Simulation summary

WSeTe (P6_3mc, hexagonal), -0.75% (0001) biaxial strain / optB88-vdW / calculated smallest direct gap 1.310 eV
La2Ge (P6_3/mmc, hexagonal) / DFT-PBE / N(E) within ~0.2 eV of EF 1.497 states/eV per atom / polycrystalline shear modulus in the Voigt-Reuss-Hill approximation 16.33 GPa / Young's modulus E in the Hill approximation 44.18 GPa / C11 70.09 GPa / C12 53.72 GPa / C13 30.60 GPa